Computed values

Within rev-vdW-DF2, the reaction Rh(acac)(cod)* → Rh(acac)* + cod* on Rh(111) precovered with 1.3 acac per nm² (1.57 nm² cell, acac: acetylacetonate, cod: 1,5-cyclooctadiene) is found to have a stretched Rh-C bond length in the TS geometry (bond breaking) of 3.07 Å, a magnitude of the TS imaginary frequency with the slab atoms held fixed of 87 cm⁻¹, a Q_ads^TS (Bader, net) of -0.31 e and a ΔZPE‡ (forward) of -0.06 eV.